optPBE-vdW run on ScMgPt2Al (space group I-4m2) (remark: without LO-TO splitting) finished: highest zone-center phonon frequency = 394 cm-1
optB86b-vdW run on tetragonal SnAg2BeTe4 (space group I-4, #82) finished: hole mass (harmonic mean over directions) = 0.181 m_e
r²SCAN run on Mg5CdHfO8 (space group Immm) finished: mean electron effective mass = 0.35 m_e
GGA-PBEsol run on trigonal GeSn5C2 (space group P3m1, #156) (remark: without LO-TO splitting) finished: highest zone-center phonon frequency = 615 cm-1
LAK run on orthorhombic W2VC2N (space group Amm2, #38) finished: density of states within about 0.2 eV of the Fermi level = 0.092 states/eV per atom
vdW-DF3-opt1 run on tetragonal AlGaCaS4 (space group P4/nbm, #125), on the lattice of SrGaAlS4 finished: theoretical smallest direct gap = 2.518 eV
rMS-RPBEl run on tetragonal AlRuMn (space group P4/nmm, #129) finished: density of states within about 0.2 eV of the Fermi level = 0.995 states/eV per atom
HSE run on rhombohedral Ga3B2As4Sb (space group R3m, #160) finished: theoretical band gap = 0.67 eV
rVV10 run on rhombohedral Zr3SeS5 (space group R3, #146) (remark: without LO-TO splitting) finished: highest zone-center phonon frequency = 305 cm-1
BLYP+D4 run on orthorhombic Hg2Be2STe3 (space group Pmm2, #25) (remark: doubtful: the gap is so narrow that the bands may be crossed or inverted) finished: theoretical band gap = 0.08 eV
MACE-MPA-0 (machine-learned potential) run on monoclinic Mg5SrTe6 (space group C2/m, #12) finished: volume = 28.6 Å³/atom
HSE run on cubic GaCuRhTi (space group F-43m, #216), -2.4% biaxial strain in the (111) plane finished: density of states within about 0.2 eV of the Fermi level = 0.595 states/eV per atom, mean Fermi velocity = 3.829 10⁵ m/s, energy relative to the unstrained cell = 15.18 meV/atom, mean in-plane stress, positive in tension = -7.751 GPa